At the r²SCAN+U level, TiTaO4 [I41md] shows a percentage of the positive CTE contribution offset by negative-Grüneisen modes at room temperature (r2SCAN+U) of 13 % and a r2SCAN+U full-QHA orientation-averaged linear expansion coefficient αL(300 K) of 3.4 ×10⁻⁶ K⁻¹.